{"formula": "NaPb₂NpO₆", "sg": "P2₁/c", "case": "237Np Mössbauer spectroscopy", "xc": "DFT-r2SCAN", "Np isomer shift relative to NpAl₂ [mm/s]": -81, "Mössbauer quadrupole coupling of neptunium [mm/s]": -99.60, "electric field gradient (EFG) V_zz at neptunium nuclei [×10²¹ V/m²]": -50.9, "quadrupole asymmetry parameter for neptunium": 0.95}
{"formula": "LiCN", "sg": "Pnma", "xc": "DFT-HSE06", "calculated E_g [eV]": 7.31}
{"formula": "CuRuTaO6", "sg": "P42nm", "xc": "DFT-r2SCAN", "cohesive energy with SOC [eV atom⁻¹]": 5.58}
{"formula": "Ca₃RuC₄", "sg": "C2/m", "xc": "DFT-r2SCAN", "remark": "metallic, and in good metals electrons carry most of the heat", "bulk-to-shear modulus ratio": 2.47, "longitudinal acoustic velocity [km s⁻¹]": 5.73, "transverse elastic wave velocity v_t [km s⁻¹]": 2.94, "average acoustic velocity [km s⁻¹]": 3.29, "characteristic Debye temperature Θ [K]": 390, "minimum lattice thermal conductivity κ_min [W/(m·K)]": 1.0}
{"formula": "RbIn₂TaCl₈", "sg": "P2/m", "xc": "r2SCAN+rVV10", "calculated E_g [eV]": 1.07}
{"formula": "KI₂", "sg": "C2/m", "xc": "r2SCAN+rVV10", "electric field gradient (EFG) V_zz at potassium nuclei [×10²¹ V/m²]": 0.81, "quadrupole asymmetry parameter for potassium": 0.28, "unsigned quadrupole coupling constant (QCC) of K [MHz]": 1.18, "highest K NQR frequency [MHz]": 0.596}
{"formula": "GdFe6Sn6", "sg": "Cmcm", "xc": "DFT-r2SCAN", "ΔH_f [eV atom⁻¹]": -0.07}
{"formula": "Sc₆Ni₂Rh", "sg": "Immm", "xc": "DFT-r2SCAN", "Drude plasma frequency [eV]": 1.99, "root-mean-square Fermi velocity [×10⁵ m/s]": 1.82, "ρλ [×10⁻¹⁶ Ω m²]": 24.7, "lowest Drude plasma frequency [eV]": 1.76, "largest principal value of ω_p [eV]": 2.21, "ρ × λ (best axis) [×10⁻¹⁶ Ω m²]": 22.7}